[r2SCAN molecular dynamics] monolayer of MoS2, then modified (added O: 5.7 per nm²), recoil ejection of MoO6S from the surface, individual trajectory after a 2.389 eV surface-normal kick toward the vacuum on MoO6S as a whole, linked to the slab by 1 Mo–O bond, its Mo located 2.66 Å below the uppermost atom, 1.40 nm² cell at 0 K (remark: may be off, as the trajectory didn't conserve energy well): greatest force pulling the MoO6S back = 2.23 eV/Å, rise of the MoO6S at the greatest force = 0.580 Å, angle of its flight from the normal (as the MoO6S comes clear) = 9 degrees, kinetic energy of its lateral motion (as the MoO6S comes clear) = 0.01 eV, kinetic energy of its rotation and vibration (as the MoO6S comes clear) = 0.25 eV, kinetic energy of the slab (as the MoO6S comes clear) = 0.37 eV